Simulation summary

Task: estimate the r²SCAN result for CuGeP2 [Cm].
Answer: average volume per atom 18.6 Å^3/atom

Task: estimate the r²SCAN result for Fe2Rh3Ge (iron rhodium germanide) [P-3m1].
Answer: net magnetic moment μ 1.37 Bohr magnetons per atom